Calculated properties

## Ca₂AuN in R3m
mBEEF results
reciprocal of the direction-averaged inverse hole effective mass: 3.144 m_e

## Cs2KIrBr6 in Fm-3m
LAK results
reciprocal of the direction-averaged inverse hole effective mass: 2.816 m_e

## ordered InOI₀.₇₅Br₀.₂₅ in Cm
r2SCAN+D3(BJ) results
reciprocal of the direction-averaged inverse hole effective mass: 0.669 m_e

## ordered LiIn₀.₅Ga₀.₅Te₂ in I4̄2m
r²SCAN results
reciprocal of the direction-averaged inverse hole effective mass: 0.380 m_e